Calculated properties

At the r²SCAN level, Pb2GeSi5 (space group Cm, #8) (lattice fixed to that of Sn2GeSi5) (remark: doubtful) shows an electronic density of states near the Fermi level (within about 0.2 eV) of 0.068 states/eV per atom.
According to PBE, ZrMoN2 (space group P-6m2) (-0.5% uniaxial strain along [1-100]) has an electronic density of states near the Fermi level (within about 0.2 eV) of 0.492 states/eV per atom, an avg. Fermi velocity vF of 2.556 10⁵ m/s, an elastic strain energy of 0.238 meV per atom and a uniaxial stress (+ tensile, − compressive) of -1.642 GPa.
According to PBE, FeNiB2 (space group Pmn21, #31) (+2.25% shear deformation between [001] and [010]) (remark: doubtful) has an electronic density of states near the Fermi level (within about 0.2 eV) of 0.384 states/eV per atom.
At the PBE level, Ti2CN (space group Pmmn, #59) shows an electronic density of states near the Fermi level (within about 0.2 eV) of 0.285 states/eV per atom.
At the LDA level, Ga2NAs (space group R3m, #160) shows an electronic density of states near the Fermi level (within about 0.2 eV) of 0.147 states/eV per atom.
According to PBEsol, a two-dimensional crystal of NbSnS4 has an electronic density of states near the Fermi level (within about 0.2 eV) of 0.449 states/eV per atom.
According to PBEsol, SnSi7 (space group P3m1, #156) (lattice fixed to that of GeSi7) has an electronic density of states near the Fermi level (within about 0.2 eV) of 0.113 states/eV per atom.
According to PBE, Mo (space group Im-3m, #229) has an electronic density of states near the Fermi level (within about 0.2 eV) of 0.624 states/eV per atom and an avg. Fermi velocity vF of 7.852 10⁵ m/s.
At the PBEsol level, IrNiGeSi (space group Pm, #6) shows an electronic density of states near the Fermi level (within about 0.2 eV) of 0.355 states/eV per atom.
At the r²SCAN level, In3GaN2As2 (space group Pmm2, #25) shows an electronic density of states near the Fermi level (within about 0.2 eV) of 0.176 states/eV per atom.
According to r²SCAN, Co2NiSi6 (space group I4/mmm) has an electronic density of states near the Fermi level (within about 0.2 eV) of 0.234 states/eV per atom.
Measurements on unstrained V2O3 (R-3c) find an ordered moment of 1.2 μB (for V). At the PBE level, corundum-type V2O3 (space group R-3c) (-2% uniaxial strain along [1-100]) shows an electronic density of states near the Fermi level (within about 0.2 eV) of 0.913 states/eV per atom, a maximum spin magnetic moment on a single atom of 1.042 μB, an elastic strain energy of 2.282 meV per atom and a uniaxial stress (+ tensile, − compressive) of -3.703 GPa.
According to PBEsol, TaNbZr2Si4 (space group Pmmm, #47) (under 2.5 GPa) has an electronic density of states near the Fermi level (within about 0.2 eV) of 0.456 states/eV per atom.
According to r²SCAN, MnP4 (space group I4/mmm) (started as Immm) (remark: not the ground state) has an electronic density of states near the Fermi level (within about 0.2 eV) of 0.422 states/eV per atom, a spin polarization around the Fermi energy of -5.30 % and a maximum spin magnetic moment on a single atom of 2.713 μB.
According to revTPSS, Zr3Mo3Si2 (space group R32) (+2% biaxial strain in the (0001) plane) has an electronic density of states near the Fermi level (within about 0.2 eV) of 1.004 states/eV per atom.
According to PBE, AuBe5-type HfNi5 (+3% shear deformation between [110] and [001]) (remark: doubtful: the k-mesh, or the interpolation on it, may be too coarse) has an electronic density of states near the Fermi level (within about 0.2 eV) of 1.090 states/eV per atom.